Calculated properties

Experimentally, CaSiO3 (phase not stated) has a formation enthalpy of -1584 kJ/mol, or -3.283 eV/atom (298 K).
Task: estimate the r2SCAN meta-GGA result for cubic calcium metasilicate perovskite [Pm-3m, cubic].
Answer: heat of formation -3.1 eV per atom

Task: estimate the r2SCAN meta-GGA result for EuFeC2 [Amm2].
Answer: E_compound − E_competing phases 31 meV per atom and density of states at the Fermi level 0.32 per eV per atom

Task: estimate the GGA-PBE result for Cs2MgTiS4 [Fddd, orthorhombic].
Answer: heat of formation -1.4 eV per atom

Q: What does HSE06 hybrid DFT give for Sr3BiN [Pm-3m]?
A: The heat of formation is -0.9 eV per atom.

Q: What does r2SCAN meta-GGA give for LaPdSb [P63/mmc] (no spin)?
A: The bulk elastic modulus is 85 GPa.

Q: What does r2SCAN meta-GGA give for EuCoAl3Si [Cmcm, orthorhombic]?
A: The total magnetic moment per atom is 0.0 Bohr magnetons per atom.

Q: What does r2SCAN meta-GGA give for YMgB4 [Cmmm, orthorhombic]?
A: The elastic shear modulus is 151 GPa and the Young's modulus of elasticity is 345 GPa.

Q: What does GGA-PBE give for SrCaSn [Pnma, orthorhombic]?
A: The heat of formation is -0.7 eV per atom.